Computed values

We ran rev-vdW-DF2 on the reaction TiCpCl3* → TiCpCl2* + Cl* on Si-terminated C54-TiSi2(111) precovered with 5.1 I per nm² (lateral cell area: 1.36 nm²) and found that its Ti–Cl distance in the transition state, breaking bond is 3.19 angstrom, its ν‡ (magnitude of the imaginary frequency, fixed slab) is 37 cm^-1, its net atomic Bader charges summed over the adsorbate in the transition state is -0.28 e and its ZPE difference between transition state and initial state is -0.01 eV.
We ran rev-vdW-DF2 on the reaction TiCpCl3* + Si* → TiCpCl2* + SiCl* on Si/Ti-terminated Ti5Si3(0001) (remark: the program warned about an electronic state) and found that its Ti–Cl distance in the transition state, breaking bond is 2.51 angstrom, its Cl–Si distance in the transition state, forming bond is 2.54 angstrom, its ν‡ (magnitude of the imaginary frequency, fixed slab) is 34 cm^-1, its net atomic Bader charges summed over the adsorbate in the transition state is -1.05 e and its ZPE difference between transition state and initial state is -0.05 eV.
When the formation of Al(N(CH3)2)2Cl* and Ti(CH3)Cl2* from Al(N(CH3)2)2* and Ti(CH3)Cl3* on the Al termination of Al3Ti(110) is calculated with rev-vdW-DF2, the Ti–Cl distance in the transition state, breaking bond is 2.50 angstrom, the Al–Cl distance in the transition state, forming bond is 3.02 angstrom, the ν‡ (magnitude of the imaginary frequency, fixed slab) is 55 cm^-1 and the ZPE difference between transition state and initial state is 0.00 eV.